1. AsP, (11-20) film, about 9 Å thick, with Ge for the outermost As: DFT (PBEsol) E_vac − EF 4.8 eV